Computed values

When orthorhombic SnZr$_{2}$ [Pnma] is calculated with DFT-PBEsol, the density of states within about 0.4 eV of the Fermi level is 0.867 states/eV per atom, the shear modulus (Hill average) is 53.32 GPa, the Young's modulus (Hill average) is 138.6 GPa, the Poisson's ratio (Hill average) is 0.300, the longitudinal speed of sound in a polycrystal is 4.918 km/s and the transverse speed of sound in a polycrystal is 2.630 km/s.
We ran rVV10 on a 2D sheet of monoclinic NpSe$_{3}$ [P2$_{1}$/m] (2-layer slab) and found that its work function is 5.42 eV.